Task: estimate the transition-state theory on r2SCAN+rVV10 (no better than guessing on published processes) result for the initial uptake of SiH3Cl with no inhibitor on Si$_{0.5}$Ge$_{0.5}$(100)-(2×1) with one Cl on each dimer atom versus amorphous SiO$_2$ with 4.1 OH per nm² (precursor at 10 Pa) (remark: this method missed its lab check on sticking probabilities; first steps on ideal surfaces, not a film's selectivity; one patch of a glass that a learned potential made; the limits are for a further step that takes 1 s or no time; the slab has a lower form; this approach missed its lab check on selectivity; uptake on Cl-terminated SiGe may be too low).
Answer: lower limit of log10 of the uptake rate on Cl-terminated SiGe over that on SiO2 (400 °C) -18.3, lower limit of log10 of the uptake rate on Cl-terminated SiGe over that on SiO2 (500 °C) -17.7, lower limit of log10 of the uptake rate on Cl-terminated SiGe over that on SiO2 (600 °C) -17.2, upper limit of log10 of the uptake rate on Cl-terminated SiGe over that on SiO2 (400 °C) -5.6, upper limit of log10 of the uptake rate on Cl-terminated SiGe over that on SiO2 (500 °C) -4.9 and upper limit of log10 of the uptake rate on Cl-terminated SiGe over that on SiO2 (600 °C) -4.3